Crystal & System & Functional & Remark & Result \\
\hline
Al(N(CH3)2)2(iPr-amd) adsorbed on Al/Ni-terminated NiAl(110) & iPr-amd: N,N'-diisopropylacetamidinate & optB88-vdW//rev-vdW-DF2 & the same calculation in rev-vdW-DF2 missed its lab check & adsorption energy (negative if bound) -2.16 eV; formation energy (against Al(s), CH4(g), NH3(g) and H2(g)) 6.17 eV \\
adsorbed CH₃C(CH₂)OH on the Ru/Si-terminated (110) surface of CsCl-type RuSi & - & optB88-vdW//rev-vdW-DF2 & the same calculation in rev-vdW-DF2 missed its lab check & adsorption energy (negative if bound) -0.93 eV; formation energy (against CH4(g), H2O(g) and H2(g)) 2.38 eV \\
CF₃COOH on O-precovered Mo(110) (half monolayer, threefold hollows, 2×1 periodicity) & molecular adsorbate, areal density 0.89 nm⁻² & r²SCAN+rVV10 & not checked against measurements; at best metastable, as a reacted form is lower in r2SCAN+rVV10 & adsorption energy (negative if bound) -1.19 eV \\
EtOH adsorbed on fluorinated bixbyite In2O3(111), with 3.4 bridging F per nm² & coverage 0.56 per nm², intact & rev-vdW-DF2//r²SCAN+rVV10 & not checked against measurements & adsorption energy (negative if bound) -1.23 eV \\
TiCpCl3 adsorbed on Al-terminated Al3Ti(110) & - & optB88-vdW//rev-vdW-DF2 & the same calculation in rev-vdW-DF2 missed its lab check & adsorption energy (negative if bound) -1.07 eV; formation energy (against Ti(s), CH4(g), HCl(g) and H2(g)) -0.17 eV \\
SiCl(CH3)3 adsorbed on Ir(111) & - & RPBE//rev-vdW-DF2 & the same calculation in rev-vdW-DF2 missed its lab check & adsorption energy (negative if bound) 0.38 eV; formation energy (against CH4(g), SiH4(g), HCl(g) and H2(g)) 0.47 eV \\
atomic N adsorbed on bare Ge(100), with buckled dimers (p(2×2)) & coverage 0.78 per nm² & RPBE-D3//r²SCAN+rVV10 & the same calculation in r2SCAN+rVV10 missed its lab check; the gap nearly closes, so it's sensitive to the cell and method; a bond of the surface opens & adsorption energy (negative if bound) -3.78 eV; adsorption energy (against half a free N2 molecule) 1.27 eV \\
SiMe2(NMe2)2 adsorbed on amorphous SiO2 with 2.1 OSiMe3 and 2.1 OH per nm² & molecular adsorbate, areal density 0.69 nm⁻² & HSE06-D3//r²SCAN+rVV10 & not checked against measurements; one small patch, and a learned potential made the glass; the surface is metastable, as it has a lower form & adsorption energy (negative if bound) -0.77 eV \\
Cr(CO)₆ adsorbed on Cl-terminated Si(100)-(2×1) with one Cl per dimer atom & molecular adsorbate, areal density 0.85 nm⁻² & r²SCAN+rVV10 & not checked against measurements & adsorption energy (negative if bound) -0.32 eV \\
Sn(NMe2)4 adsorbed on hydroxylated bixbyite Y2O3(111), with 3.1 bridging OH per nm² & coverage 0.52 per nm², intact & rev-vdW-DF2//r²SCAN+rVV10 & not checked against measurements & adsorption energy (negative if bound) -1.79 eV \\
SiHCl₃ on an initially clean (100) surface of TiN & molecular adsorbate, areal density 0.86 nm⁻² & vdW-DF2 & the same calculation in r2SCAN+rVV10 missed its lab check; at best metastable, as a reacted form is lower in r2SCAN+rVV10 & adsorption energy (negative if bound) -1.33 eV \\
AlMe2(OiPr) adsorbed on fluorinated monoclinic HfO2(-111), with 18.3 F per nm² & molecular adsorbate, areal density 0.76 nm⁻² & ωB97M-V//r²SCAN+rVV10 & not checked against measurements; counts from the monomer, though the vapour can be largely dimers; the surface is metastable, as it has a lower form; a bond of the surface opens & adsorption energy (negative if bound) -2.15 eV \\
pyridine* on clean Rh(111) & molecular adsorbate, areal density 1.01 nm⁻² & r²SCAN+rVV10 & this method missed its lab check & adsorption energy (negative if bound) -2.71 eV \\
BuPO3H2 adsorbed on bare α-MoO3(010) & molecular adsorbate, areal density 0.77 nm⁻² & HSE06-D3//r²SCAN+rVV10 & not checked against measurements & adsorption energy (negative if bound) -0.84 eV \\
AlCpCl2 adsorbed on Al-terminated γ-TiAl(110) & - & r²SCAN+rVV10//rev-vdW-DF2 & the same calculation in rev-vdW-DF2 missed its lab check; the slab's lower magnetic state isn't used & adsorption energy (negative if bound) -2.03 eV; formation energy (against Al(s), CH4(g), HCl(g) and H2(g)) 2.19 eV \\
ZnEt2 adsorbed on bare GaAs(110) & molecular adsorbate, areal density 0.74 nm⁻² & RPBE-D3//r²SCAN+rVV10 & the same calculation in r2SCAN+rVV10 missed its lab check; at best metastable, as a reacted form is lower in r2SCAN+rVV10 & adsorption energy (negative if bound) -0.74 eV \\
COS precursor or reactant on an unpassivated α-Al₂O₃(0001) surface & molecular adsorbate, areal density 0.73 nm⁻² & r²SCAN+rVV10 & not checked against measurements & adsorption energy (negative if bound) -1.50 eV \\
SiH4 adsorbed on zinc-blende ZnS(110), with one H2S for each top Zn, a third of them split into SH and H & coverage 0.82 per nm², intact & ωB97M-V//r²SCAN+rVV10 & not checked against measurements; the surface is metastable, as it has a lower form & adsorption energy (negative if bound) -0.31 eV \\
adsorbed TaI₄ on Al-terminated Al₃Ta(110) & - & rev-vdW-DF2 & this method missed its lab check & adsorption energy (negative if bound) -3.59 eV; formation energy (against Ta(s), HI(g) and H2(g)) -5.64 eV \\
NH₂ over fluorinated rutile TiO₂(110) bearing F at 5.2 nm⁻² in terminal and 5.2 nm⁻² in bridging sites & molecular adsorbate, areal density 0.87 nm⁻² & rev-vdW-DF2//r²SCAN+rVV10 & not checked against measurements; depends on the slab's thickness; the surface is metastable, as it has a lower form & adsorption energy (negative if bound) -0.51 eV \\
HfF₄/H(1 ML, fcc)/Co(0001) & molecular adsorbate, areal density 1.19 nm⁻² & rev-vdW-DF2 & not checked against measurements & adsorption energy (negative if bound) -0.28 eV \\
aniline adsorbed on amorphous InGaZnO4 with 6.9 OH per nm² & molecular adsorbate, areal density 0.86 nm⁻² & r²SCAN+rVV10 & not checked against measurements; one small patch, and a learned potential made the glass; the surface is metastable, as it has a lower form & adsorption energy (negative if bound) -1.28 eV \\
CH₃CH(CH₃)NCHCHNC(CH₂)CH₃ adsorbed on CoAl(110) exposing both Al and Co atoms & - & r²SCAN+rVV10//rev-vdW-DF2 & the same calculation in rev-vdW-DF2 missed its lab check; the slab's lower magnetic state isn't used & adsorption energy (negative if bound) -4.45 eV; formation energy (against CH4(g), NH3(g) and H2(g)) 6.43 eV \\
BCl₃ adsorbate on NH₂/NH-terminated β-Si₃N₄(0001) (6.0 NH₂ nm⁻², 6.0 NH nm⁻²) & molecular adsorbate, areal density 0.67 nm⁻² & r²SCAN+rVV10 & not checked against measurements & adsorption energy (negative if bound) -1.67 eV \\
NbCl4 adsorbed on Si-terminated NbSi2(10-12) & - & r²SCAN+rVV10//rev-vdW-DF2 & the same calculation in rev-vdW-DF2 missed its lab check & adsorption energy (negative if bound) -2.84 eV; formation energy (against Nb(s), HCl(g) and H2(g)) -5.58 eV \\
WCl₆ adsorbed on the W-precovered (18.5 nm⁻²), Si-terminated (112) surface of tetragonal WSi₂ & 1.24 nm² surface supercell & rev-vdW-DF2 & this method missed its lab check on clean surfaces; an adsorbed state may be short-lived; it may split as it lands; the layer is metastable & adsorption energy (negative if bound) -5.53 eV \\
SiF₄/monoclinic ZrO₂(1̄11) adsorption system, bare surface & molecular adsorbate, areal density 0.75 nm⁻² & r²SCAN+rVV10 & not checked against measurements; at best metastable, as a reacted form is lower in r2SCAN+rVV10 & adsorption energy (negative if bound) -2.00 eV \\
Co(acac)2 adsorbed on Co/Si-terminated CoSi(100) precovered with 15.4 Si per nm² & 1.56 nm² cell, acac: acetylacetonate & RPBE//rev-vdW-DF2 & the same calculation in rev-vdW-DF2 missed its lab check on clean surfaces; the surface itself rearranges; the layer is metastable & adsorption energy (negative if bound) -0.20 eV; change in adsorption energy from the clean surface (positive if weaker) 0.03 eV \\
SiCl₄ on the fully C–H terminated 4H-SiC(0001̄) surface & molecular adsorbate, areal density 1.02 nm⁻² & rev-vdW-DF2//r²SCAN+rVV10 & not checked against measurements & adsorption energy (negative if bound) -0.33 eV \\
HBr adsorbed on bare AlN(10-10) & coverage 1.08 per nm², intact & rev-vdW-DF2//r²SCAN+rVV10 & not checked against measurements; at best metastable, as a reacted form is lower in r2SCAN+rVV10 & adsorption energy (negative if bound) -0.69 eV \\
SiMe3(OMe) adsorbed on bare NiSi(010), in the setting Pnma, whose b is the shortest axis & molecular adsorbate, areal density 0.89 nm⁻² & rev-vdW-DF2 & not checked against measurements; may include a relaxation of the slab itself; the thin slab distorts; the surface is metastable, as it has a lower form & adsorption energy (negative if bound) -0.90 eV \\
BCl₃ adsorbed on hydroxylated wurtzite ZnO(0001) with 5.6 bridging OH per nm² & molecular adsorbate, areal density 0.92 nm⁻² & r²SCAN+rVV10 & not checked against measurements; the slab has an unscreened polarization field; at best metastable, as a reacted form is lower in r2SCAN+rVV10; a bond of the surface opens & adsorption energy (negative if bound) -2.83 eV \\